First-principles data

LAK on r²SCAN geometries predicts that an O atom (bonded to 2 In and 1 Ga; 2.82 Å from the defect) at an O vacancy holding one H (charge +1; as H on metal; the missing O was bonded to 2 In and 1 Ga; nearest metals Ga at 1.9 Å, In at 2.0 Å, In at 2.1 Å, Ga at 3.4 Å and In at 3.6 Å) in amorphous In-Ga mixed oxide with a molar In-to-Ga ratio of 2:1 (remark: such values missed their lab check; a learned potential made the glass) has a quadrupole coupling C_Q of ¹⁷O of 2.95 MHz.
ωB97X-D3(BJ) predicts that gaseous Fe(CO) (name: carbonyliron) (remark: a ground state's spin is unsure; the neutral has a lower form) has a harmonic wavenumber (mode 1 of 4 in ascending order) of 214 cm-1, a harmonic wavenumber (mode 2 of 4 in ascending order) of 216 cm-1, a harmonic wavenumber (mode 3 of 4 in ascending order) of 394 cm-1 and a harmonic wavenumber (mode 4 of 4 in ascending order) of 2100 cm-1.
HSE gives polar orthorhombic (Pca21) ZrO2 with Sc on 6.25% of the cation sites and F on 3.12% of the anion sites (stress-free, one quasi-random Zr30Sc2O62F2 cell) (remark: not checked against measurements) a calculated band gap (counting any defect levels) of 5.58 eV.
harmonic transition-state theory on r²SCAN+rVV10//rev-vdW-DF2 predicts that the reaction Ni(Me-amd)* → Ni(CH3NC(CH3)NCH2)* + H* on Ni/Si-terminated NiSi(111) (Me-amd: N,N'-dimethylacetamidinate) (remark: the same calculation in rev-vdW-DF2 missed its lab check on barriers; the barrier may be too low, as DFT didn't follow the whole path) has a log10 of the forward rate constant in s⁻¹ (200 °C) of 0.5, a log10 of the forward rate constant in s⁻¹ (300 °C) of 2.7, a log10 of the forward rate constant in s⁻¹ (400 °C) of 4.2 and a log10 of the backward rate constant in s⁻¹ (300 °C, per site at unit coverages) of -2.5.
r²SCAN predicts that W_Ag at the (111) CTB in Ag (Fm3̄m) (remark: not checked against measurements) has a segregation energy (on the site nearest the fault plane, negative if bound) of 0.033 eV and a segregation energy (on the lowest site near the fault, negative if bound) of 0.012 eV.
r²SCAN+rVV10 predicts that initially bare Si0.5Ge0.5(100), with buckled dimers (p(2×2)), after adsorbing 0.8 HF per nm² (in-plane supercell area: 1.23 nm2) (remark: one random arrangement of the alloy) has a number of broken back bonds in the cell of 0.0.
harmonic transition-state theory on optB88-vdW//rev-vdW-DF2 predicts that decomposition of surface-bound Mo(CO) to Mo* and CO* on Si-terminated Mo₃Si (110) (remark: the same calculation in rev-vdW-DF2 missed its lab check on barriers; an earlier saddle may be higher) has a log10 of the forward rate constant in s⁻¹ (200 °C) of 7.9, a log10 of the forward rate constant in s⁻¹ (300 °C) of 8.6, a log10 of the forward rate constant in s⁻¹ (400 °C) of 9.1 and a log10 of the backward rate constant in s⁻¹ (300 °C, per site at unit coverages) of 9.9.
ωB97M-V//ωB97X-D3(BJ) gives the gas-phase dissociation CuCl(C2Me2) → Cu(C2Me2) + Cl (C2Me2: 2-butyne) (remark: not checked against measurements) a bond dissociation energy at 0 K of 5.07 eV.
ωB97M-V/SMD//B3LYP-D4 with 12 explicit outer waters and a learned potential's vibrations predicts that the aqueous conversion of [In(C3H4N2)(H2O)5]³⁺ (octahedral, singlet, ligand bound by 1 ring N, protonated at ring N) to [In(C3H4N2)(H2O)6]³⁺ (capped trigonal prismatic, singlet, ligand bound by 1 ring N, protonated at ring N) (balanced by liquid water; ligand, in any protonation state: imidazole) (remark: not checked against measurements; unsure by about 10 kJ/mol) has a standard Gibbs energy change at 25 °C of 25.0 kJ/mol.
r²SCAN predicts that an O atom (bonded to 1 In, 1 Ga and 2 Zn; 3.00 Å from the defect) at interstitial H (charge +1; as a hydroxyl; nearest metals Zn at 2.3 Å, Zn at 2.3 Å, Zn at 2.6 Å, Zn at 2.6 Å and In at 2.8 Å) in InGaZnO₄ in the amorphous phase (remark: such values missed their lab check; a learned potential made the glass) has a quadrupole coupling C_Q of ¹⁷O of -3.69 MHz and a field-gradient asymmetry η of 0.44.
r²SCAN+rVV10 predicts that a freestanding Hf₀.₅Zr₀.₅O₂ membrane with (010) faces and 6 cation layers, derived from the polar oIII polymorph (Pca2_1) (polarization along c, alternating Hf and Zr planes, 2 O per 27 Å² cell on each surface replaced by 2 F each) (remark: not checked against measurements; it may have no barrier to the lower form; only metastable) has a surface energy (mean of both faces, relative to the crystal and free HF and H2O at 0 K) of -1.08 J/m2, an energy relative to the bulk monoclinic (P21/c) phase and free HF and H2O at 0 K of -259.0 meV per cation, an energy change from the bare film (per O replaced by 2 F, taking up HF and giving off H2O, negative if favorable) of -2.718 eV, an energy above the lowest structure found for this film of 65 meV per cation, a magnitude of the difference between its faces' vacuum levels of 0.01 eV and a change in ionisation energy from the bare film (from the bulk band edge, mean of both faces) of 0.04 eV.
r²SCAN gives Zn-doped Ir Σ5 (210)[001] symmetric tilt grain boundary (fcc) (area per solute atom of 0.83 nm²) (remark: not checked against measurements; the fracture surfaces are metastable) a free-surface segregation energy from a substitutional site in bulk Ir (negative if bound) (solute at its most stable site on either fracture surface) of -1.56 eV.